First-principles data

At the harmonic transition-state theory on rev-vdW-DF2 level, the reaction NHNH* → 2 NH* on Mo(111) (remark: this method missed its lab check on barriers) shows a log10 of the forward rate coefficient in s⁻¹ at 200 °C of 10.8, a log10 of the forward rate coefficient in s⁻¹ at 300 °C of 11.2, a log10 of the forward rate coefficient in s⁻¹ at 400 °C of 11.5, a 300 °C reverse rate constant per site at unit coverages, log10(k/s⁻¹) of -7.6 and a log10 of the probability of reaction per surface impingement from the gas at 300 °C of 0.0.
At the harmonic transition-state theory on optB88-vdW//rev-vdW-DF2 level, CH₂CH* dissociation into CH₂* and CH* on Ru(10-11) (remark: the same calculation in rev-vdW-DF2 missed its lab check on barriers) shows a log10 of the forward rate coefficient in s⁻¹ at 200 °C of 5.3, a log10 of the forward rate coefficient in s⁻¹ at 300 °C of 6.6, a log10 of the forward rate coefficient in s⁻¹ at 400 °C of 7.6 and a 300 °C reverse rate constant per site at unit coverages, log10(k/s⁻¹) of -1.6.